{"formula": "(31-42) twin in hcp Zr", "xc": "r2SCAN", "remark": "not checked against measurements", "work of separation of the perfect crystal along the grain boundary planes [J/m²]": 3.59}
{"formula": "Σ11 (554)/(-1-18)[1-10] asymmetric tilt grain boundary in bcc Ta", "xc": "r2SCAN", "remark": "not checked against measurements", "work of separation of the perfect crystal along the grain boundary planes [J/m²]": 5.79}